According to AM05, a C$_{P}$ center (site 3 of 3) in InAl$_{4}$P$_{3}$Sb$_{2}$ (space group #8) (substitution level 1/9) has a computed largest energy gap near the Fermi level of 0.504 eV and a computed gap between the highest occupied and lowest unoccupied levels of 0.000 eV. According to r2SCAN+SOC, the (100) surface of Y5SiSe5 (space group C2/m) (12.1 Å film) (remark: doubtful: it includes the strain energy of another functional's geometry) has a surface energy per unit area of 1.25 J/m². At the DFT-HSE06 level, the (11$\bar{2}$0) face of Mn$_{2}$Fe$_{5}$Co (space group #187) (t$_{film}$ = 4.9 Å) (remark: doubtful: the cells may differ in a second way, such as a distortion that only some of them made, so their differences needn't come from the stated change) shows a magnetic moment per atom of 3.12 μB/atom. According to DFT-r2SCAN, Sn substituting for As in SrIr2As2 (space group I4/mmm) (1 in 10) has a length of lattice vector a of 4.077 Å, a unit cell dimension c of 12.31 Å, an average distance from the impurity site to the 4 nearest atoms of 2.646 Å and a relative change in mean atomic volume of 1.536 %.